DFT results

| crystal | symmetry | functional | remark | electron effective mass m* [m_0] |
|---|---|---|---|---|
| Ba2HfS2Se2 | I4/mmm | r2SCAN meta-GGA | doubtful | 0.28 |
| Sr2HgO2Br2 | C2/m | GGA-PBEsol | - | 0.45 |